Crystal	Case	Functional	Remark	Reaction energy (each species adsorbed separately) [eV]
reaction Ni(Me-amd)* + H* → Ni* + HMe-amd* on Si-terminated NiSi2(111)	HMe-amd: N,N'-dimethylacetamidine, Me-amd: N,N'-dimethylacetamidinate	r²SCAN+rVV10//rev-vdW-DF2	this method puts whole depositions too far uphill	0.84